Calculated properties

RPBE + dilute-defect thermodynamics gives lanthanum disilicide (space group I41/amd) (0.2 atomic percent excess lanthanum) (remark: the same calculation in r2SCAN missed its lab check on diffusion in compounds; a lower path may exist) an effective activation energy at 300 °C of diffusion by the La vacancy, formation plus migration (in the basal plane) of 5.23 eV, an effective activation energy at 300 °C of diffusion by the divacancy, formation plus migration (in the basal plane) of 3.88 eV, an effective activation energy at 300 °C of diffusion by the La interstitial, formation plus migration (in the basal plane) of 6.13 eV and an effective activation energy at 300 °C of diffusion by the Si interstitial, formation plus migration (in the basal plane) of 3.65 eV.